{"formula": "tetragonal Y₃Rh₂Sn", "sg": "P4/mmm", "xc": "r2SCAN", "states at the Fermi level [per eV per atom]": 0.43}
{"formula": "tetragonal BaInBi₂", "sg": "P4/mmm", "xc": "r2SCAN+rVV10", "states at the Fermi level [per eV per atom]": 0.41}
{"formula": "Rh2AuSi", "sg": "P4/mmm", "xc": "r2SCAN", "states at the Fermi level [per eV per atom]": 0.50}
{"formula": "RhBi3", "sg": "Im-3", "xc": "r2SCAN+rVV10", "states at the Fermi level [per eV per atom]": 0.057}
{"formula": "hexagonal YNi₃Ga₂", "sg": "P6̄2m", "xc": "r2SCAN", "states at the Fermi level [per eV per atom]": 0.59}
{"formula": "Y7Ru2Te2", "sg": "Imm2", "xc": "r2SCAN", "states at the Fermi level [per eV per atom]": 0.52}
{"formula": "monoclinic MnAu₂Br₆", "sg": "C2/c", "xc": "r2SCAN+U+rVV10", "states at the Fermi level [per eV per atom]": 0.50}
{"formula": "U3Fe2Ge7", "sg": "Cmmm", "xc": "r2SCAN", "states at the Fermi level [per eV per atom]": 0.60}
{"formula": "monoclinic Cu₃Au₈Al₂", "sg": "C2/m", "xc": "r2SCAN", "states at the Fermi level [per eV per atom]": 0.33}
{"formula": "Ni2ZnGa", "sg": "P4/mmm", "xc": "r2SCAN", "states at the Fermi level [per eV per atom]": 0.50}
{"formula": "orthorhombic Sc₆RhCu₂", "sg": "Immm", "xc": "r2SCAN", "states at the Fermi level [per eV per atom]": 0.78}
{"formula": "TiPtZn", "sg": "P63/mmc", "xc": "r2SCAN", "states at the Fermi level [per eV per atom]": 0.43}